Crystal, Method, "d(C_ads–Rh_surf), shortest [Å]", max. C-C bond length (adsorbate) [Å], "r_max(C–H), adsorbate-internal bonds [Å]"
adsorbed CH3CHC on Rh(211), rev-vdW-DF2, 2.00, 1.52, 1.12